- Ge2Si5C5 (Cm), at 4 GPa: DFT (LDA) mean atomic volume 12 Å³/atom